Computed values

formula & space group & system & method & remark & substitution energy [eV] \\
\hline
ScFe4P2 & P42/mnm & substitutional Cu on the Fe site, 1 in 16 & DFT-HSE06 & doubtful: it includes the strain energy of another functional's geometry & 0.5 \\
Rh2Ni2AsP & P4mm & Co substituting for As, 1 in 4 & MACE-MPA-0 (machine-learned potential) & - & 2.0 \\
Y4ZrSi3 & P-31m & substitutional Nb on the Zr site, 1 in 4 & DFT-PBEsol & - & 0.5 \\
Heusler TiCo2Al & Fm-3m & substitutional Si on the Al site, 1 in 8 & DFT-PBEsol & - & -0.4 \\
Ag2SnBiTe4 & P2/m & W substituting for Bi, 1 in 4 & DFT-r2SCAN & doubtful: a missing or small moment may come from starting with too little spin, or none & 2.1 \\
InGa7Te3Se5 & P3m1 & Cd substituting for Ga (site 3 of 7), 1 in 21 & SG4 & doubtful: it includes the strain energy of another functional's geometry & 1.0 \\
Ta4TiC5 & R-3m & substitutional Hf on the Ta site (site 2 of 2), 1 in 16 & r2SCAN+SOC & - & -1.0 \\
Sr5RhAg2 & P-1 & substitutional Au on the Rh site, 1 in 4 & vdW-DF3-opt2 & doubtful: it includes the strain energy of another functional's geometry & -1.2 \\
Ti5Rh3 & P4/mmm & Hf substituting for Ti (site 1 of 3), 1 in 20 & r2SCAN-L & doubtful: it includes the strain energy of another functional's geometry & 0.0 \\
CdHgZnS3 & Pmm2 & substitutional Ga on the Zn site (site 2 of 2), 1 in 4 & DFT-r2SCAN & - & 1.0 \\
YB6 & Pm-3m & substitutional Pb on the Y site, 1 in 8 & AM05 & doubtful: it includes the strain energy of another functional's geometry & 4.1 \\
RbK2LaBr6 & R3 & substitutional Ba on the La site, 1 in 4 & DFT-PBEsol & - & 2.7 \\
delafossite LaCuO2 & R-3m & substitutional Ti on the Cu site, 1 in 8 & DFT-r2SCAN & - & -0.4 \\
Be3Zn3SeTe5 & P3m1 & Bi substituting for Te (site 5 of 5), 1 in 15 & PET-OMat-S+D3(BJ) (machine-learned potential) & - & 1.8 \\
fcc Fe & - & Au at a substitutional site, 1 in 27 & SevenNet-l3i5 (machine-learned potential) & - & 0.5 \\
Mn5Si3-type Nb5Si3 & - & substitutional Bi on the Si site, 1 in 12 & DFT-PBEsol & - & 2.9 \\